[ωB97X-D3(BJ)] transition state of the gas-phase abstraction Ir(EtCp)(CO)2 + Cl → Ir(cyclo[C(CH2CH2)CHCHCHCH])(CO)2 + HCl, reaction path with spin multiplicity 2: length of the breaking C–H bond = 1.41 Å, breaking-bond C-H MBO = 0.41, distance between the Cl and H atoms of the bond being made = 1.46 Å, Cl–H Mayer bond order (forming bond) = 0.63
[HSE06 on r²SCAN geometries] amorphous multicomponent oxide with In, Ga and Zn cations in a mole ratio of 1:4:1, O atom (bonded to 4 Ga; 3.94 Å from the defect) at an O vacancy holding one H (charge +1; as H on metal; the missing O was bonded to 2 Ga and 1 Zn; nearest metals Ga at 1.7 Å, Ga at 2.2 Å, Zn at 2.7 Å, Ga at 2.9 Å and Ga at 3.5 Å) (remark: such values missed their lab check; a learned potential made the glass): ¹⁷O quadrupole coupling C_Q (eQV_zz/h) = 1.83 MHz
[transition-state theory on PBEsol] single Ag atom adsorbed on the W(110) surface at a biaxial tensile strain of 1.5% (remark: not checked against measurements; the prefactor is assumed, and may be tenfold off): single-path hopping rate in the most favorable direction at 25 °C = 9e+08 s⁻¹, single-path hopping rate in the most favorable direction at 100 °C = 6.7e+09 s⁻¹, single-path hopping rate in the most favorable direction at 250 °C = 7.1e+10 s⁻¹, single-path hopping rate in the most favorable direction at 400 °C = 2.8e+11 s⁻¹
[DD-PBE0 on HSE06 geometries] θ-alumina (C2/m, no. 12), F_O-V_O pair, charge 0, spin 1/2, on the O site with 3 Al at a mean 1.83 Å and the O site with 3 Al at a mean 1.79 Å, about C1 symmetry, nucleus: O with 4 Al at 1.84 to 2.00 Å, 3.21 Å from the atom with the most spin: isotropic ¹⁷O HFCC = -33.5 MHz, ¹⁷O anisotropic HFCC A_aniso (A∥ = A_iso + 2A_aniso) = -3.37 MHz, ¹⁷O quadrupolar coupling constant CQ = -0.72 MHz, site spin magnetisation (Voronoi-cell integration) = 0.026 electrons